Task: estimate the PET-MAD-S 1.6+D3(BJ) (machine-learned potential) result for monoclinic Hg₂Cu₄Si₂Te₃S₅ (space group No. 6).
Answer: bulk modulus 64 GPa

Q: What does GGA-PBEsol give for orthorhombic Ga₂Mg₅Ba (space group No. 71)?
A: The bulk modulus is 39 GPa.

Task: estimate the r²SCAN result for CsRbCdNiF6 (space group F-43m) (remark: not the ground state).
Answer: bulk modulus 75 GPa

Q: What does GGA-PBEsol give for orthorhombic Zn₃HgCdSe₅ (space group No. 44)?
A: The bulk modulus is 60 GPa.

Q: What does MACE-MPA-0 (machine-learned potential) give for orthorhombic Cu₃NiPt (space group No. 44)?
A: The bulk modulus is 162 GPa.

Q: What does GGA-PBEsol give for trigonal NiRh₂Ru₇ (space group No. 156)?
A: The bulk modulus is 320 GPa.

Task: estimate the PET-OMAD-S (machine-learned potential) result for rhombohedral Ca₃SiN₃ (space group No. 148).
Answer: bulk modulus 97 GPa

Q: What does GGA-PBEsol give for Zr3RuZn2 (space group P4/mmm)?
A: The bulk modulus is 138 GPa.